DFT (PBEsol) run on In3AlGa2N6 (P31m) finished: harmonic mean of the directional hole effective masses = 0.251 mₑ, G_VRH = 72.51 GPa, aggregate Young's modulus Y (VRH) = 188.5 GPa, highest Γ-point phonon frequency of the simulation cell = 691.6 1/cm, mixing enthalpy with respect to P3m1 InGaN2 and P3m1 InAlN2 = -0.703 meV per atom
DFT (PBE) run on Sc2In3Al3N8 (Cmm2) finished: calculated widest band gap in the vicinity of the Fermi level = 1.580 eV, calculated E_LUMO − E_HOMO = 1.580 eV
r2SCAN+rVV10 run on LiBiCl2Br2 (Cmmm), 2D slab, 3-layer-thick film finished: IP = 7.01 eV
SevenNet-l3i5+D3(BJ) (machine-learned potential) run on Sb2OTe2 (C2/m), 2D slab, 1 monolayer finished: formation enthalpy = -0.34 eV per atom
WC run on WMo2Si6(0 0 1) surface (C222), 13.2 Å slab (remark: doubtful: it includes the strain energy of another functional's geometry) finished: surface energy σ = 2.20 J/m^2
rSCAN run on KSrVO4 (Pnma), Y(Sr) center, substitution level 1/4 (remark: doubtful: it includes the strain energy of another functional's geometry) finished: ΔE_sub = 0.08 eV
DFT-LDA run on Sc2AlN3 (Cmcm) finished: formation enthalpy = -1.98 eV per atom
DFT (PBEsol) run on TiRuO4 (Cmmm) finished: density of states N(E) averaged over approximately E_F ± 0.4 eV = 0.552 states/eV per atom, spin polarisation in the vicinity of the Fermi level = -30.72 %, maximum local spin moment = 0.811 Bohr magnetons
SevenNet-l3i5 (machine-learned potential) run on CoAg2Cu(1 0 0) surface (Ama2), 4.3 Å slab finished: surface energy σ = 0.98 J/m^2
DFT (PBE) run on InN (F-43m), (110) surface, 7.1 Å film finished: electron affinity (EA) = 4.65 eV [experimental value: InN (P63mc): electron affinity = 5.8 eV (approximate)]
DFT (PBEsol) run on InGaAl2N4 (Pmm2) finished: cell parameter a = 3.215 Å, unit-cell parameter b = 6.469 Å, lattice parameter c = 4.541 Å
DFT (PBE) run on SiGe (Iba2), As(Si) center, 6.25% As-doped finished: density of states N(E) averaged over approximately E_F ± 0.4 eV = 0.209 states/eV per atom
DFT (PBEsol) run on Ti3S4(0001) surface (P63/m), 5.0 Å slab (remark: doubtful) finished: work function = 4.49 eV
DFT (PBEsol) run on CoNiSi4(11-20) surface (R-3m), 7.5 Å slab finished: density of states N(E) averaged over approximately E_F ± 0.2 eV = 0.390 states/eV per atom
DFT (PBE) run on GeSiO4 (I-4), Al(Si) center, biaxial ε_∥ = +2.25% on (001), doping level 1/4 finished: total magnetic moment per cell = 1 Bohr magnetons, maximum local spin moment = 0.174 Bohr magnetons
HSE03 run on TiSn3S7Se, neutral Se(S) center (site 3 of 5) in a sheet, periodic cell with 36 atoms finished: electron affinity (EA) = 5.77 eV
DFT (PBE) run on BiSbTe3, Sn(Bi) center in a sheet, substitution level 1/4 finished: cell parameter a = 4.358 Å, unit-cell parameter b = 7.537 Å, vertical distance between the top and bottom atoms = 7.524 Å, average distance from the dopant site to its 6 nearest neighbors = 3.122 Å, per-atom area change ΔA/A_0 = -0.688 %
DFT-LDA run on ferroelectric LiTaO3(11-20) surface (R3c), 5.2 Å slab finished: IP = 6.50 eV
PET-OMat-S+D3(BJ) (machine-learned potential) run on Sn3S2Se4 (R3) finished: lowest zone-center optical phonon frequency (negative if imaginary) = 63.24 1/cm
DFT (PBEsol) run on Ta2TiC3 (I4/mmm) finished: density of states N(E) averaged over approximately E_F ± 0.2 eV = 0.309 states/eV per atom
DFT (PBEsol) run on MgZnCdO3 (Cm) (remark: doubtful) finished: harmonic mean of the directional hole effective masses = 0.488 mₑ
r2SCAN+rVV10 run on Si2CO2 (I-4m2), sheet, 3 layers finished: electron affinity (EA) = 4.24 eV
MACE-MPA-0 (machine-learned potential) run on Heusler Co2FeGe (Fm-3m), (110) surface, 6.0 Å film finished: surface energy σ = 1.69 J/m^2
DFT (PBE) run on Mn2CoZnF8 (P2/m) (remark: doubtful) finished: harmonic mean of the directional hole effective masses = 2.490 mₑ